Calculated properties

Antisite disorder in Ru2Al3 in I4/mmm (long-range order parameter 0.75, where 1 is ordered and 0 random, begun with parallel moments) was studied in PBEsol (remark: relaxed without spin), where its density of states at the Fermi level equals 0.41 states/(eV atom) and its ΔE per atom with respect to the ideal crystal equals 0.178 eV per atom.
Within LDA on r2SCAN+rVV10 geometries, a free-standing (010) film of 6 cation layers cut from antipolar orthorhombic (Pbca) HfO2 (indexed on a 10.0 × 5.2 × 5.0 Å cell, bare) (remark: not checked against measurements; it may have no barrier to the lower form; only metastable) is found to have a specific surface energy (mean of both faces) of 2.03 J/m^2, an E_rel (reference: bulk monoclinic P21/c) of 561.1 meV per cation and an absolute vacuum-level difference between the two surfaces of 0.00 eV.
Within r2SCAN+rVV10, the band of the C-C stretch of CH bonded to two C and Pt (mixed with the bend of CH bonded to two C and Pt; bend of CH bonded to two C, Ir and Pt; the highest in wavenumber of 3 such; one mode per cell) at the reacting site after the step Pt(MeCp)Me3 → C9H15Pt* + H* (Pt(MeCp)Me3 dissociates at a C-H bond of the ring's methyl) on bare Ir(111) (1.0 nm² cell) (remark: the product may have lower forms) is found to have a mean length of the bonds involved in the stretch of 1.406 Å, a Cartesian force constant of the bonded pair projected onto the bond axis of 31.4 eV/Å² and a fraction of the band's vibrational character from the assigned motion of 31 %.
an extra Co atom in amorphous SiO2 with one OH group to six Si (charge 0, mean over cells) was studied in HSE06 on r2SCAN geometries (remark: not checked against measurements; the glass is a bond-switching model; a saddle is unconfirmed; a lower path may be missing), where its migration energy barrier to a distance of 10 Å, referenced to the lowest site equals 2.19 eV.
(Ca, Ti)-codoped w-GaN with Ca on 16.7% and Ti on 16.7% of cation sites (ε = 0% (biaxial), (0001) film, Ga₃₂Ca₈Ti₈N₄₈ SQS supercell, collective wurtzite-to-wurtzite inversion via the layered-hexagonal geometry) was studied in LDA (remark: not checked against measurements), where its ferroelectric switching barrier equals 364.0 meV per formula unit, its ΔE between final and initial polarization states, E_final − E_initial, with dopants kept on their original sites equals -0.2 meV per formula unit and its c-axis spontaneous polarization, half the polarization change on switching equals 122.5 μC cm⁻².
Within HSE06, interstitial H near the interface of HfO2/SiO2 on Si(110) (3.4 Å into the Si from interface 1, the upper (110) face of Si against SiO2, bonded to 2 Si at charge +1, bonded to 1 Si at charge -1) (remark: one site in one model) is found to have a total spin magnetic moment (q = 0) of 1 μ_B, a shortest bond distance from the H atom, to a neighbouring Si, charge state 0 of 1.579 Å, an atomic charge of H in the intrinsic atomic orbital basis, charge state 0 of -0.10 e and a maximum Hirshfeld spin moment on a single atom (Si), charge state 0 of 0.34 μ_B.
The 18 O atoms (those within 4 Å of the defect) at an O vacancy with one H 2.2 Å away (charge -1; as H on metal; the missing O was bonded to 2 In and 2 Ga; the metals nearest to the vacant site are In at 1.5 Å, Zn at 1.7 Å, In at 2.3 Å, Ga at 2.8 Å and Ga at 3.7 Å) in a-In–Ga–Zn–O with cation ratio In:Ga:Zn = 4:2:3 was studied in r²SCAN (remark: not checked against measurements; a learned potential made the glass; metals trap two of the electrons, and in HSE06 such forms are almost never as stable as charge +1; without the cell's charged background, about 0.2 eV higher per unit of positive charge), where its mean initial-state chemical shift in O 1s binding energy with respect to the same sites in the defect-free host equals 0.06 eV.
Within optB86b-vdW, an antiparallel bilayer of H-WTe2 on SnS2 in AbC CbC stacking (site letters run upward, cations lowercase and anions uppercase, layers constrained to equal in-plane lattice constants) (remark: not checked against measurements; rough, as the gap is nearly or fully closed; sensitive to the choice of valence shells) is found to have an energy relative to AbC AcA stacking of 93.68 meV per unit cell and an interlayer distance between facing atomic planes of 3.850 Å.
the reaction 7/11 ZrSi2(s) + SiH3N(CH3)2(g) → 1/11 Si3N4(s) + 2 SiC(s) + 7/11 ZrN(s) + 9/2 H2(g) was studied in RPBE//rev-vdW-DF2 (remark: not checked against measurements), where its reaction energy (electronic) equals -0.78 eV, its reaction free energy at 200 °C with each gas at 1 bar equals -3.07 eV, its reaction free energy at 300 °C with each gas at 1 bar equals -3.39 eV and its reaction free energy at 400 °C with each gas at 1 bar equals -3.73 eV.
Within r2SCAN+rVV10 on r2SCAN geometries, an added Sr atom in a-AlN (total cell charge 0, mean over cells of the lowest-energy site) (remark: not checked against measurements; a learned potential made the glass; the glass settled further in some cells) is found to have a solution energy referenced to bulk Sr of 0.86 eV and an incorporation energy relative to an isolated Sr atom of -1.12 eV.
Within HSE06, indium at the zinc position next to a zinc vacancy in ZnO (lowest-energy structure taken separately for each charge) (remark: not checked against measurements) is found to have a lowest of the three principal elastic dipole components, charge +1, Fermi level pinned to the VBM (positive = lattice dilation) of 7.1 eV, an intermediate principal value of the elastic dipole tensor (positive = expansive) for charge state +1, Fermi level at the VBM of 11.8 eV and a maximum eigenvalue of the elastic dipole tensor P_ij for q = +1 and E_F = E_VBM (positive = expansive) of 11.9 eV.
C_Si at the coincidence-site-lattice interface between Si-terminated CoSi₂(111) and bcc Ta(110) (Γ = 1/1.22 atoms/nm², 5:8 interface supercell, twisted by 24.7°, Ta lattice strained 0.5% and -1.5%) was studied in r²SCAN (remark: this method missed its lab check; an idealized interface, with no sites tried inside the Ta; the conductor would break within itself first), where its solute-induced change in the work of separation per solute atom in the Rice-Wang model, solute on the Ta side after fracture (negative = embrittling) equals -1.02 eV and its Δ(2γ_int), solute on the Ta fracture surface equals -0.13 J/m^2.